According to transition-state theory on rev-vdW-DF2 on r2SCAN+rVV10 geometries, one Kr atom on free-standing graphene with a ten-atom hole (two fused rings) whose 8 rim atoms each carry one H (remark: not checked against measurements; rough, by a factor of ten or more; no tunnelling) has a log10 of the rate of crossing the barrier through the sheet in s⁻¹ (per opening, from the gas at 1 bar, 25 °C) of 0.2 and a log10 of the rate of crossing the barrier through the sheet in s⁻¹ (per opening, from the gas at 1 bar, 400 °C) of 3.6.

At the ωB97X-D3(BJ) level, the gas-phase reaction of Ir(CH2CHCH2)(CO)2 with NH3 giving the oxidative-addition product IrH(CH2CHCH2)(NH2)(CO)2 (remark: a species has a lower, rearranged form) shows a N-H distance (broken bond, in the product) of 2.54 Å, a N-H Mayer bond order (broken bond, in the product) of 0.04, a Ir-N distance (new bond in the product) of 2.09 Å, a Ir-N Mayer bond order (new bond in the product) of 0.75, a Ir-H distance (new bond in the product) of 1.60 Å and a Ir-H Mayer bond order (new bond in the product) of 0.81.

At the harmonic transition-state theory on optB88-vdW//rev-vdW-DF2 level, AlH(CH3)2Br* ⟶ AlH(CH3)2* + Br* at the Al-terminated (110) facet of γ-phase TiAl (remark: the same calculation in rev-vdW-DF2 missed its lab check on barriers; the barrier may be far too high, as the path may not begin at the reactant's lowest pose; an earlier saddle may be higher) shows a log10 of the backward rate constant in s⁻¹ (300 °C, per site at unit coverages) of 9.1.

At the B3LYP-D4/C-PCM level, the second transition state in the aqueous cleavage of the Si-N bond of Si(OH)3-NHSi(CH3)3 (a cluster model of SiCN) by OH⁻ (3 further explicit waters, etchant at 1 mol/L, associative path; at this point: H transfer) shows a Si-N distance (bond to the leaving group) of 1.894 Å and a magnitude of the imaginary frequency of 1053 cm-1.

At the rev-vdW-DF2 on r2SCAN+rVV10 geometries level, one Rh atom on free-standing graphene with a N-substituted C monovacancy (3 N atoms replacing the rim atoms) (remark: not checked against measurements; assumes that the spin changes freely; leaving the opening costs more) shows a barrier to pass through the sheet from where it lands of 2.08 eV.

At the ωB97M(2)//PBE0-D3(BJ) level, the gas-phase reaction W2O2Cl8 → 2 WOCl4 (remark: not checked against measurements) shows a dissociation enthalpy at 298 K of 53.2 kJ/mol.

At the r2SCAN+rVV10 with PBEsol's Born charges and ε∞ level, anatase TiO2 with 2 N for O and 1 O vacancy in 8 formula units (lowest arrangement found, stress-free, space group C2/m, the ideal anatase cell's axes a ≤ b, single domain at 0 K and fixed strain) (remark: this method missed its lab check) shows a mean static permittivity of 38.9, a static permittivity along a of 33.0, a static permittivity along b of 61.2 and a static permittivity along c of 22.6.

At the transition-state theory on r2SCAN+rVV10 level, the reaction F* + BuSH → SBu* + HF (BuSH = butanethiol) on non-crystalline SiO2 with an areal fluorine density of 4.1 atoms nm⁻² (1.45 nm² cell, gas at 10 Pa) (remark: this method missed its lab check on sticking probabilities; one patch of a glass that a learned potential made; the slab has a lower form; with estimated vibrations) shows a log10 of the net rate per site in s⁻¹, ignoring competing reactions (150 °C) of -14.6, a log10 of the net rate per site in s⁻¹, ignoring competing reactions (250 °C) of -11.9, a log10 of the net rate per site in s⁻¹, ignoring competing reactions (350 °C) of -10.0 and a log10 of the net rate per site in s⁻¹, ignoring competing reactions (450 °C) of -8.7.

At the r2SCAN+SOC level, A15 Mo3Si (space group Pm-3n) (remark: not checked against measurements) shows a ballistic conductance per area (across the (001) plane) of 0.799 ×10¹⁵ S/m², a ballistic conductance per area (across the (110) plane) of 0.758 ×10¹⁵ S/m², a ballistic conductance per area (across the (111) plane) of 0.756 ×10¹⁵ S/m² and a ballistic conductance per area (mean over all planes) of 0.772 ×10¹⁵ S/m².

At the rev-vdW-DF2 level, the reaction CH3CH2CH* → CH3CH2C* + H* on Si-terminated hexagonal MoSi2(10-11) (remark: not checked against measurements) shows a reaction energy (each species adsorbed separately) of 0.21 eV.

At the rev-vdW-DF2 on r2SCAN+rVV10 geometries level, one triplet O2 molecule in phosphosilicate glass (P/Si molar ratio 0.125, simulated as Si32P4O74) (at one cell's bottleneck, in a ring of 9 Si, 1 P and 10 O atoms, centred 1.44 Å from the nearest atom of the undisturbed glass, closest contact O to O 2.55 Å) (remark: not checked against measurements; the glass is a bond-switching model; the search can miss sites where the gas takes an electron or reacts) shows a barrier to permeation (highest point of the easiest path through the glass, relative to the free gas) of 0.81 eV and a barrier to diffusion (highest point of the easiest path through the glass, relative to the lowest site) of 1.13 eV.

At the HSE06 + Boltzmann transport with a constant relaxation time level, Y2Mo3Si4 (space group P21/c) (r2SCAN structure, axes c < a < b) (remark: the same calculation in r2SCAN missed its lab check on Hall coefficients for a constant mean free path) shows an ordinary weak-field Hall coefficient at 295 K (negative if electron-like) (averaged over directions) of -26.3 ×10⁻¹⁰ m³/C.